DFT results

| crystal | symmetry | system | theory | remark | magnetic moment [μB/atom] | expt. |
|---|---|---|---|---|---|---|
| Fe4CoIn2 | R-3m, rhombohedral | - | DFT-LDA | - | 1.42 | - |
| SrBiFeTiO6 | R3, rhombohedral | - | r2SCAN meta-GGA | not the ground state | 0.50 | - |
| Fe4CoPd3B4 | Amm2 | on the lattice of Fe4CoNi3B4 | r2SCAN meta-GGA | - | 0.90 | - |
| FePt2Ni | Pmmm | - | HISS | - | 1.24 | - |
| CsKRhF6 | P3m1, trigonal | +3% shear strain between [0001] and [1-100] | HSE06 hybrid DFT | - | 0.11 | - |
| FeB | Cmcm, orthorhombic | +0.5% uniaxial strain along [010] | DFT (PBEsol) | - | 0.57 | unstrained FeB (FeB type, Pnma): saturation moment per atom = 0.56 μB (bulk magnetic measurements) |
| AgNi2IO6 | R3, rhombohedral | - | DFT (PBEsol) | not the ground state; doubtful: the run may have ended in a false, metastable or unconverged electronic or spin state | 0.40 | - |
| CsOsF6 | R-3m, rhombohedral | -0.5% uniaxial strain along [1-100] | AM05 | - | 0.38 | - |
| NaBaVF6 | P312, trigonal | - | DFT-LDA | - | 0.22 | - |
| Fe6Cu3PdNi2 | P4/mmm, tetragonal | -2.25% biaxial strain in the (001) plane, other dimensions held | HISS | - | 1.66 | - |
| MnAu2Ag6 | P-1, triclinic | +1% uniaxial strain along [100] | HISS | - | 0.52 | - |
| Co7Pd | Imm2 | - | r2SCAN meta-GGA | - | 1.63 | - |
| Mn4Fe4Co | I4/mmm, tetragonal | - | r2SCAN meta-GGA | - | 1.87 | - |
| AgBa2Fe2N3 | Cc, monoclinic | - | HSE06 hybrid DFT | - | 0.00 | - |
| wolframite-type NiMoO4 | - | at 20 GPa | DFT (PBEsol) | - | 0.32 | - |
| HfFe5B2 | Immm | - | DFT (PBEsol) | - | 1.11 | - |
| CoPt | P-3m1, trigonal | -0.5% biaxial strain in the (0001) plane | MS0 | - | 1.10 | unstrained CoPt (tetragonal, P4/mmm): saturation moment per atom = 1.18 μB (low temperature) |
| MnCo2B4 | Immm | spins up-up-down-down | HSE06 hybrid DFT | - | 0.00 | - |
| Fe2P2O7 | P21/c | - | DFT (PBEsol) | - | 0.73 | - |
| Pd4FeNi4 | I4/mmm | - | DFT (PBEsol) | - | 0.78 | - |
| Ni4Sn | R-3m, rhombohedral | on the lattice of Cu4Sn | r2SCAN meta-GGA | - | 0.52 | - |
| CrTlF6 | R-3, rhombohedral | on the lattice of MoTlF6 | r2SCAN meta-GGA | - | 0.38 | - |
| β-CrPO4 | Cmcm, orthorhombic | spins alternating (001) planes | DFT (PBEsol) | - | 0.00 | - |
| Ru9Co | P-6m2, hexagonal | - | BLYP | - | 0.12 | - |